transition-state theory on r2SCAN+rVV10 gives MoO2Cl2 adsorbed on a full inhibitor layer of methanesulfonic acid (bound by MeSO3H + OH* → CH3SO3* + H2O; 3.4 per nm²) on a-SiO2 with a surface OH coverage of 4.1 per nm² (surface cell area 1.45 nm², p = 10 Pa) (remark: not checked against measurements; one patch of a glass that a learned potential made; the slab has a lower form; with estimated vibrations) a log10 of the equilibrium fractional coverage by the intact molecule, ignoring reactions (400 °C) of -8.6.

transition-state theory on HSE06-D3(BJ)//r2SCAN+rVV10 predicts that tricarbonyl(cycloheptatriene)molybdenum adsorbed on a full inhibitor layer of acetylacetone (enol) (bound by Hacac + NH2* → C5H7O2* + NH3; 3.4 per nm²) on amorphous Si3N4 with 4.3 NH2 and 4.3 NH per nm² (1.16 nm² cell, gas at 10 Pa) (remark: not checked against measurements; one patch of a glass that a learned potential made; the slab has a lower form; with estimated vibrations) has a log10 of the equilibrium fractional coverage by the intact molecule, ignoring reactions (250 °C) of -8.6.

transition-state theory on optB88-vdW//r2SCAN+rVV10 predicts that benzotriazole adsorbed on bare Mo(110) (1.12 nm² cell, gas at 10 Pa) (remark: not checked against measurements) has a log10 of the equilibrium fractional coverage by the intact molecule, ignoring reactions (250 °C) of 0.0.

transition-state theory on HSE06-D3(BJ)//r2SCAN+rVV10 predicts that MoOCl4 adsorbed on a full inhibitor layer of bis(dimethylamino)dimethylsilane (bound by SiMe2(NMe2)2 + H* → SiC4H12N* + C2H7N; 1.8 per nm²) on amorphous Al2O3 with 7.2 OH per nm² (1.11 nm² cell, gas at 10 Pa) (remark: not checked against measurements; its electronic state is in doubt; one patch of a glass that a learned potential made; the slab has a lower form; with estimated vibrations) has a log10 of the equilibrium fractional coverage by the intact molecule, ignoring reactions (400 °C) of -8.1.

transition-state theory on r2SCAN+rVV10 gives Mo(CO)6 adsorbed on a full inhibitor layer of butyltrihydroxysilane (bound by Si(nBu)(OH)3 → SiC4H11O3* + ½ H2; 5.4 per nm²) on W (110), bare (surface cell area 1.48 nm², p = 10 Pa) (remark: not checked against measurements; with estimated vibrations) a log10 of the equilibrium fractional coverage by the intact molecule, ignoring reactions (250 °C) of -9.3.

transition-state theory on r2SCAN+rVV10 predicts that H2 adsorbed on a full inhibitor layer of ethanethiol (bound by EtSH → C2H5S* + ½ H2; 6.3 per nm²) on bare Ru(0001) (1.57 nm² cell, gas at 10 Pa) (remark: this method missed its lab check on layers' densities and losses) has a log10 of the equilibrium fractional coverage by the intact molecule, ignoring reactions (250 °C) of -6.6.

transition-state theory on ωB97M-V//r2SCAN+rVV10 gives (cyclopentadienyl)tris(dimethylamido)hafnium adsorbed on a full inhibitor layer of trimethoxy(propyl)silane (bound by Si(nPr)(OMe)3 + H* → SiC5H13O2* + CH4O; 2.5 per nm²), less one molecule per cell, on a-HfO2 with a surface OH coverage of 6.7 per nm² (surface cell area 1.19 nm², p = 10 Pa) (remark: not checked against measurements; one patch of a glass that a learned potential made; with estimated vibrations) a log10 of the equilibrium fractional coverage by the intact molecule, ignoring reactions (250 °C) of -4.7.

transition-state theory on optB88-vdW//r2SCAN+rVV10 gives TiCl4 adsorbed on a full inhibitor layer of butanethiol (bound by BuSH → C4H9S* + ½ H2; 5.6 per nm²), less one molecule per cell, on TiN (100), bare (surface cell area 1.78 nm², p = 10 Pa) (remark: not checked against measurements; its electronic state is in doubt; the reference layer relaxed to a lower form; with estimated vibrations) a log10 of the equilibrium fractional coverage by the intact molecule, ignoring reactions (250 °C) of -7.5.

transition-state theory on rev-vdW-DF2//r2SCAN+rVV10 predicts that RuO4 adsorbed on a full inhibitor layer of 1,2,4-triazole (bound by triazole → C2H2N3* + ½ H2; 5.4 per nm²) on Cu (111), bare (surface cell area 1.48 nm², p = 10 Pa) (remark: not checked against measurements; it binds more strongly between the inhibitors; with estimated vibrations) has a log10 of the equilibrium fractional coverage by the intact molecule, ignoring reactions (250 °C) of -8.3.